formula & symmetry & theory & DOS near EF (about ±0.2 eV) [states/eV per atom] \\
\hline
LaYNiCu & Amm2, #38 & v2-sregTM & 0.870 \\